According to HISS, Hf substituting for Zr in ZrSe2Br2 [C2/m] (1 in 10) has a calculated widest gap near the Fermi level of 2.352 eV and a calculated gap between filled and empty levels of 2.352 eV.

According to DD-RSH-CAM, Ga substituting for Zn in ilmenite-type ZnTiO3 [R-3] (1 in 8) (remark: doubtful: the k-mesh, or the interpolation on it, may be too coarse) has a calculated widest gap near the Fermi level of 4.947 eV and a calculated gap between filled and empty levels of 0.624 eV. Measurements on undoped ZnTiO3 (R-3) find a band gap of 3.06 eV.

At the HSE06 level, N substituting for O (next to 4 Gd) in Gd2Ti2O7 [Fd-3m] (1 in 28) (remark: doubtful) shows a calculated widest gap near the Fermi level of 3.531 eV, a calculated gap between filled and empty levels of 0.000 eV, a net spin moment of the cell of 55 μB and a largest spin moment on one atom of 6.839 μB. When undoped Gd2Ti2O7 (cubic pyrochlore, Fd-3m) is measured, the band gap is 3.5 eV.

At the DD-r2SCANH level, Cs₂Ni₃S₄ [P6₃/mmc] shows a calculated widest gap near the Fermi level of 2.632 eV and a calculated gap between filled and empty levels of 2.632 eV.

At the HSE12 level, an yttrium dopant on a lutetium site (site 1 of 2) in LuBi₃O₆ [R3̄] (site fraction 1/4) shows a calculated widest gap near the Fermi level of 3.973 eV and a calculated gap between filled and empty levels of 3.973 eV.

At the HSE06 level, S substituting for Se (next to 3 Ba, 2 Ca and 1 Sr) in Ba2SrCaSe4 [P2/m] (1 in 24) shows a calculated widest gap near the Fermi level of 2.804 eV and a calculated gap between filled and empty levels of 2.804 eV.

At the vdW-DF-cx level, a bismuth dopant on a tellurium site (next to 1 Cd and 3 Zn) in MgCdZn₂Te₄ [R3m] (site fraction 1/16) (remark: doubtful) shows a calculated widest gap near the Fermi level of 0.558 eV.

According to HSE06, a carbon dopant on an oxygen site in NiO (nickel(II) oxide) [Fm3̄m] (site fraction 1/16) (remark: not the ground state) has a calculated widest gap near the Fermi level of 1.596 eV, a net spin moment of the cell of 28 μB and a largest spin moment on one atom of 1.742 μB. Measurements on undoped NiO (rock salt, Fm-3m) find a band gap of 3.7 eV.

According to HSE06, an aluminum dopant on a zinc site (site 1 of 3) in Mg₃Zn₃S₄Se₂ [Cm] (16.7% Al doping) (remark: doubtful: the k-mesh, or the interpolation on it, may be too coarse) has a calculated widest gap near the Fermi level of 3.263 eV.

At the B3PW91 level, a tin dopant on a silicon site in Zn₂Si₂PAs₃ [C2] (site fraction 1/12) shows a calculated widest gap near the Fermi level of 2.189 eV and a calculated gap between filled and empty levels of 2.189 eV.

According to HSE06, Ge substituting for B in Cu2AlBSe4 [I-4] (1 in 4) has a calculated widest gap near the Fermi level of 1.075 eV and a calculated gap between filled and empty levels of 0.000 eV.

According to HSE06, Be2La2O5 [C2/c] has a calculated widest gap near the Fermi level of 5.746 eV and a calculated gap between filled and empty levels of 5.746 eV.

At the HSE06+D3(BJ) level, P substituting for S (site 6 of 6) in HfTiS3Se [Cm] (1 in 18) shows a calculated widest gap near the Fermi level of 0.800 eV and a calculated gap between filled and empty levels of 0.000 eV.

According to mBJ, YNbNi2Sn2 [R3m] has a calculated widest gap near the Fermi level of 0.411 eV and a calculated gap between filled and empty levels of 0.411 eV.

According to rVV10, Pb₄SSe₃ [Pmm2] has a calculated widest gap near the Fermi level of 0.317 eV and a calculated gap between filled and empty levels of 0.317 eV.

At the DD-RSH-CAM level, a neutral missing oxygen atom (site 3 of 4) in MgCdZn₆O₈ [P3m1] (supercell size: 32 atoms) shows a calculated widest gap near the Fermi level of 2.564 eV and a calculated gap between filled and empty levels of 2.564 eV.